{"formula": "tetragonal AlPaO4", "sg": "I41/a, no. 88", "xc": "DFT-r2SCAN", "net magnetization [μB per atom]": 0.00}